Computed values

Within r²SCAN, CoMn2N3 in Imm2 is found to have a second-highest principal plasma energy divided by the highest of 0.86, a solar absorptivity of a planar surface of 48 %, a T_vis (daylight, 10 nm thick film) of 26 %, a plasmonic figure of merit −ε′/ε″ at 633 nm of 0.00, an optical reflectivity at a wavelength of 633 nm of 48 % and a reflectance contrast between polarisations at 633 nm of 2 points.
Ti4Be2ZnB4 in Cmmm was studied in PBEsol, where its mass per unit volume equals 4.72 g cm⁻³, its decomposition energy (negative if stable) equals 34 meV atom⁻¹ and its electronic density of states at the Fermi level N(EF) equals 0.34 per eV per atom.
Within r²SCAN, Ti2Nb3B2 in Pmmn is found to have a mass per unit volume of 6.82 g cm⁻³, a decomposition energy (negative if stable) of 45 meV atom⁻¹, a cohesion energy of 6.33 eV per atom and an electronic density of states at the Fermi level N(EF) of 0.87 per eV per atom.
Ta4V2C in Fd-3m was studied in r²SCAN (remark: the magnetic order is undecided), where its maximum local magnetic moment equals 0.64 Bohr magnetons, its magnetization equals 0.00 T, its absolute spin polarisation at the Fermi level equals 0.00 % and its ferromagnetic stabilization energy relative to the lowest competing magnetic order equals -3 meV per magnetic atom.
Within r2SCAN+U+rVV10, SrNiO3 in C2/m is found to have an average volume per atom of 11.4 Å³ per atom.
Ba3SrGa4Al2O12Te in Cm was studied in r²SCAN, where its formation energy per atom equals -2.67 eV per atom.
Within r²SCAN, La3MnN5 in I4/mcm is found to have a shear elastic modulus of 67 GPa and a Young's modulus of 174 GPa.
Within r²SCAN, Be3CoS4 in P-43m is found to have a theoretical band-gap energy of 1.65 eV.
Within PBEsol, Sr3Y3N5 in Cm is found to have an average volume per atom of 18.1 Å³ per atom.
Within r²SCAN, HfGe in Cmcm is found to have a shear elastic modulus of 67 GPa and a Young's modulus of 172 GPa.
Within r²SCAN, CoMn3N4 in Cmmm is found to have a formation energy per atom of -0.38 eV per atom.
Within r²SCAN, a (201) slab of FeCoGe2 in P21 is found to have an electron work function of 4.72 eV.